Crystal; Symmetry; Case; Functional; Remark; Result
Ti₄Ga₂GeC; P6̄m2, no. 187; 2 + 2 superlattice; r2SCAN meta-GGA; -; average volume per atom 15 Å3/atom
SrCaPd₂Ga; P2, no. 3; 2 + 2 superlattice; PET-OMat-S (machine-learned potential); -; "Voigt–Reuss–Hill shear modulus 21.01 GPa; VRH-averaged elastic modulus E 55.57 GPa; polycrystalline Poisson's ratio ν (Hill average) 0.322; longitudinal wave speed c_L in a polycrystal 3.719 km/s; polycrystalline transverse sound velocity 1.905 km/s; elastic Debye temperature θ_D 221.7 K"
Cu2AuGaSe4; I-42m; -; MACE-MPA-0 (machine-learned potential); -; average volume per atom 23 Å3/atom
Y₄Ru₂Zn₂BC; P4/mmm, no. 123; 1 + 1 superlattice; MACE-MPA-0 (machine-learned potential); -; E_f -0.3 eV atom⁻¹
Sc2GaS; P63/mmc; -; r2SCAN meta-GGA; -; mean density of states in a window of roughly ±0.4 eV centred on E_F 0.496 states/eV per atom
BiSbTe₂Se₂; C2/m, no. 12; 2 + 2 superlattice; GGA-PBEsol; -; CBM effective mass 0.20 mₑ
Sr₂AgPdAu₈; P6̄m2, no. 187; 1 + 1 superlattice; HSE06 hybrid DFT; -; calculated VBM–CBM gap 0.0 eV
TiMoS2TeSe; P3m1; 1 + 1 superlattice; mBEEF; -; mean density of states in a window of roughly ±0.4 eV centred on E_F 0.343 states/eV per atom
CaMnO₂; Pmmn, no. 59; 2 + 2 superlattice; r2SCAN meta-GGA; -; "ρ_calc 4.273 g/cm3; avg. NN distance r_NN 2.246 Å; lattice parameter a 3.253 Å; b lattice parameter 4.692 Å; c-axis length 6.468 Å; mean bond length at the Ca site for 6-fold coordination 2.357 Å"
V2Cu2AlIn; P4mm; 1 + 1 superlattice; optB86b-vdW; doubtful: it includes the strain energy of another functional's geometry; E_f -0.1 eV atom⁻¹
VSeS; P3m1, no. 156; 3 + 3 superlattice; rev-vdW-DF2; -; "ρ_calc 4.917 g/cm3; avg. NN distance r_NN 2.407 Å; lattice parameter a 3.255 Å; c-axis length 17.89 Å; mean bond length at the Se site for 3-fold coordination 2.477 Å; mean bond length at the S site for 3-fold coordination 2.355 Å"
Ba6SnGeO2; Pmma; 2 + 2 superlattice; SOGGA; -; E_f -1.4 eV atom⁻¹